Calculated properties

CaPbSnO3 in Pnma, No. 62 (no spin) was studied in r2SCAN meta-GGA, where its formation energy equals -1.89 eV/atom.
Within r2SCAN meta-GGA, Ag4SiSe4 in I-4, No. 82 is found to have a magnetic moment of 0.00 μB/atom.
Within r2SCAN meta-GGA, YZr2N3 in I4/mmm is found to have an elongation of the equilibrium shape of 1, a flatness of the equilibrium shape of 1, a mean surface energy of the equilibrium shape of 1.34 J/m², a formation energy of a 5 nm particle of -1.761 eV per atom and a sphericity of the equilibrium shape of 0.81.
A Cl interstitial in ε-Cu3Sn in Pmmn, No. 59 was studied in r2SCAN meta-GGA, where its volume that one added Cl atom takes up equals 37.4 Å³ and its change of the cell's net moment with one Cl atom added equals 0.00 μB.
Within r2SCAN meta-GGA, Fe2Co3Ge in P-3m1, No. 164 is found to have a volume of 11.6 Å³/atom.
TmTaO4 in P2/c, No. 13 was studied in r2SCAN+rVV10, where its density equals 9.79 g/cm³ and its energy above competing phases equals -75 meV/atom.
Within r2SCAN+rVV10, LiAlSe2 in Pna21, No. 33 is found to have a density of 3.47 g/cm³, an energy above competing phases of -91 meV/atom and a cohesive energy of 3.94 eV/atom.
Sc2GeTe4 in C2/m was studied in r2SCAN+rVV10, where its density equals 5.40 g/cm³, its energy above competing phases equals 52 meV/atom and its cohesive energy equals 4.19 eV/atom.